compound  symmetry  theory  remark  result
HfSrO$_{3}$  Cmcm, no. 63  r2SCAN  has imaginary modes  lowest phonon frequency ω$_{min}$ (imaginary shown as negative) -77 1/cm; maximum phonon frequency 824 1/cm
SnGa$_{5}$Y$_{3}$O$_{14}$  P321, no. 150  r2SCAN  has imaginary modes  lowest phonon frequency ω$_{min}$ (imaginary shown as negative) -60 1/cm; maximum phonon frequency 759 1/cm
TaTiScO$_{6}$  P4$_{2}$nm, no. 102  r2SCAN  has imaginary modes  lowest phonon frequency ω$_{min}$ (imaginary shown as negative) -27 1/cm; maximum phonon frequency 841 1/cm
InLaO$_{3}$  P6$_{3}$/mmc, no. 194  r2SCAN  has imaginary modes  lowest phonon frequency ω$_{min}$ (imaginary shown as negative) -62 1/cm; maximum phonon frequency 635 1/cm
BiLa$_{3}$O$_{6}$  R$\bar{3}$, no. 148  r2SCAN  has imaginary modes  lowest phonon frequency ω$_{min}$ (imaginary shown as negative) -35 1/cm; maximum phonon frequency 545 1/cm; highest long-wavelength LO phonon frequency ω$_{LO}$ 533 1/cm
Cr$_{2}$Ag$_{2}$AsS$_{6}$  C2/m, no. 12  r2SCAN  has imaginary modes  lowest phonon frequency ω$_{min}$ (imaginary shown as negative) -13 1/cm
VCr$_{3}$AlSe$_{8}$  R3m, no. 160  r2SCAN  has imaginary modes  lowest phonon frequency ω$_{min}$ (imaginary shown as negative) -331 1/cm; maximum phonon frequency 346 1/cm
Rh2MnSb  I4/mmm  r2SCAN  has imaginary modes  lowest phonon frequency ω$_{min}$ (imaginary shown as negative) -18 1/cm; maximum phonon frequency 238 1/cm
CrCu$_{2}$BaS$_{4}$  I222, no. 23  r2SCAN  has imaginary modes  lowest phonon frequency ω$_{min}$ (imaginary shown as negative) -40 1/cm
IrLu$_{3}$O$_{7}$  P2$_{1}$/m, no. 11  r2SCAN  has imaginary modes  lowest phonon frequency ω$_{min}$ (imaginary shown as negative) -89 1/cm; maximum phonon frequency 812 1/cm
GaPd$_{2}$Sc  Fm$\bar{3}$m, no. 225  r2SCAN  has imaginary modes  lowest phonon frequency ω$_{min}$ (imaginary shown as negative) -27 1/cm; maximum phonon frequency 256 1/cm
K3SmP2O8  P21/m  r2SCAN  has imaginary modes  lowest phonon frequency ω$_{min}$ (imaginary shown as negative) -39 1/cm; maximum phonon frequency 1126 1/cm; highest long-wavelength LO phonon frequency ω$_{LO}$ 1126 1/cm
Sn$_{2}$SrO$_{3}$  Pcca, no. 54  r²SCAN+rVV10  has imaginary modes  lowest phonon frequency ω$_{min}$ (imaginary shown as negative) -11 1/cm; maximum phonon frequency 567 1/cm; highest long-wavelength LO phonon frequency ω$_{LO}$ 567 1/cm
MgCa$_{2}$AsN  P4/mmm, no. 123  r2SCAN  has imaginary modes  lowest phonon frequency ω$_{min}$ (imaginary shown as negative) -94 1/cm
BaSr(SeO3)2  R-3  r2SCAN  has imaginary modes  lowest phonon frequency ω$_{min}$ (imaginary shown as negative) -20 1/cm; maximum phonon frequency 809 1/cm; highest long-wavelength LO phonon frequency ω$_{LO}$ 809 1/cm
Ag2RhF6  P42/mnm  r2SCAN  has imaginary modes  lowest phonon frequency ω$_{min}$ (imaginary shown as negative) -45 1/cm
InLaOSe$_{2}$  Aem2, no. 39  r2SCAN  has imaginary modes  lowest phonon frequency ω$_{min}$ (imaginary shown as negative) -41 1/cm; maximum phonon frequency 516 1/cm; highest long-wavelength LO phonon frequency ω$_{LO}$ 516 1/cm
Ag$_{3}$AsF$_{8}$  C222, no. 21  r²SCAN+rVV10  has imaginary modes  lowest phonon frequency ω$_{min}$ (imaginary shown as negative) -52 1/cm; maximum phonon frequency 735 1/cm; highest long-wavelength LO phonon frequency ω$_{LO}$ 732 1/cm
Rb2Sr(SeO4)2  R-3m  r2SCAN  has imaginary modes  lowest phonon frequency ω$_{min}$ (imaginary shown as negative) -59 1/cm; maximum phonon frequency 941 1/cm; highest long-wavelength LO phonon frequency ω$_{LO}$ 941 1/cm
CoFe$_{4}$B$_{2}$P  I4/mcm, no. 140  r2SCAN  has imaginary modes  lowest phonon frequency ω$_{min}$ (imaginary shown as negative) -47 1/cm; maximum phonon frequency 643 1/cm
Fe$_{2}$Pr$_{2}$O$_{3}$S$_{2}$  I4/mmm, no. 139  r2SCAN  has imaginary modes  lowest phonon frequency ω$_{min}$ (imaginary shown as negative) -16 1/cm; maximum phonon frequency 566 1/cm
CrMgSi$_{4}$O$_{10}$  P4/ncc, no. 130  r²SCAN+U  has imaginary modes  lowest phonon frequency ω$_{min}$ (imaginary shown as negative) -52 1/cm; maximum phonon frequency 1293 1/cm
GeO  Imm2  r²SCAN+rVV10  has imaginary modes  lowest phonon frequency ω$_{min}$ (imaginary shown as negative) -17 1/cm; maximum phonon frequency 697 1/cm; highest long-wavelength LO phonon frequency ω$_{LO}$ 697 1/cm
V$_{2}$MnAg$_{2}$SrO$_{8}$  C2/c, no. 15  r²SCAN+U  has imaginary modes  lowest phonon frequency ω$_{min}$ (imaginary shown as negative) -25 1/cm; maximum phonon frequency 914 1/cm
VScF$_{7}$  Cmcm, no. 63  r²SCAN+U  has imaginary modes  lowest phonon frequency ω$_{min}$ (imaginary shown as negative) -31 1/cm; maximum phonon frequency 786 1/cm; highest long-wavelength LO phonon frequency ω$_{LO}$ 786 1/cm
LiEu(SO4)2  P-4n2  r2SCAN  has imaginary modes  lowest phonon frequency ω$_{min}$ (imaginary shown as negative) -130 1/cm; maximum phonon frequency 1214 1/cm
CuFe$_{2}$O$_{10}$P$_{2}$  P2$_{1}$/c, no. 14  r²SCAN+U  has imaginary modes  lowest phonon frequency ω$_{min}$ (imaginary shown as negative) -75 1/cm
Sr$_{3}$Si$_{4}$P$_{6}$  P2$_{1}$/m, no. 11  r2SCAN  has imaginary modes  lowest phonon frequency ω$_{min}$ (imaginary shown as negative) -75 1/cm; maximum phonon frequency 517 1/cm; highest long-wavelength LO phonon frequency ω$_{LO}$ 517 1/cm
BaHfP$_{2}$O$_{8}$  P$\bar{3}$m1, no. 164  r2SCAN  has imaginary modes  lowest phonon frequency ω$_{min}$ (imaginary shown as negative) -62 1/cm; maximum phonon frequency 1215 1/cm; highest long-wavelength LO phonon frequency ω$_{LO}$ 1212 1/cm
Ti$_{2}$RhSr$_{3}$O$_{9}$  P$\bar{3}$m1, no. 164  r2SCAN  has imaginary modes  lowest phonon frequency ω$_{min}$ (imaginary shown as negative) -67 1/cm
W$_{2}$Ta$_{2}$O$_{11}$  C2, no. 5  r2SCAN  has imaginary modes  lowest phonon frequency ω$_{min}$ (imaginary shown as negative) -31 1/cm; maximum phonon frequency 1019 1/cm; highest long-wavelength LO phonon frequency ω$_{LO}$ 1013 1/cm
K3BiF7  Cm  r2SCAN  has imaginary modes  lowest phonon frequency ω$_{min}$ (imaginary shown as negative) -25 1/cm